{"formula": "α-beryllium monoxide", "case": "(0001) plane strained biaxially by +3.6%, remaining dimensions unchanged", "xc": "HSE06", "calculated energy band gap [eV]": 8.5, "experiment": "unstrained BeO (P63mc): band gap = 10.6 eV"}
{"formula": "γ-CuI", "sg": "F-43m", "xc": "GFN1-xTB (tight binding)", "elastic tensor component C44 [GPa]": 24.23, "Poisson's ratio (Hill)": 0.356, "polycrystalline longitudinal sound velocity [km s⁻¹]": 3.772, "polycrystalline shear wave velocity [km s⁻¹]": 1.785, "Debye temperature from elastic constants [K]": 193.1, "experiment": "C44 = 18.2 GPa (sphalerite), longitudinal speed of sound = 2.797 km/s (zincblende, single crystal, 300 K, Hill average of single-crystal constants, ultrasonic pulse), Debye temperature = 181 K (zincblende)"}
{"formula": "TiWCN", "sg": "R3m", "case": "at 6 GPa", "xc": "r²SCAN", "ΔV/V0 [%]": -1.813}
{"formula": "MoReSe4", "case": "2D slab, ε_biax = +1% in plane", "xc": "PBEsol", "near-Fermi-level density of states (DOS, window half-width ≈ 0.2 eV) [states/eV per atom]": 0.455, "strain energy [meV per atom]": 1.938, "average in-plane stress (tensile positive) [N/m]": 1.093}
{"formula": "cubic NaPdIn", "sg": "F-43m", "case": "P = 1.5 GPa", "xc": "MS2", "calculated energy band gap [eV]": 0.0}
{"formula": "orthorhombic NaCu4CrF12", "sg": "Cmmm", "xc": "PBE+U", "a-axis lattice constant [Å]": 6.661, "unit cell dimension b [Å]": 7.115, "cell parameter along the c axis [Å]": 9.511}
{"formula": "tetragonal Sr2PdCdO4", "sg": "P4/mmm", "xc": "PBEsol", "density [g/cm³]": 5.387, "average nearest-neighbor distance ⟨dNN⟩ [Å]": 2.133, "a-axis lattice constant [Å]": 3.885, "cell parameter along the c axis [Å]": 9.354, "Cd-site bond length averaged over the 2 nearest neighbours [Å]": 1.999}
{"formula": "ZrMo3Te8", "sg": "Pm", "case": "at 2 GPa", "xc": "rVV10", "near-Fermi-level density of states (DOS, window half-width ≈ 0.4 eV) [states/eV per atom]": 0.491}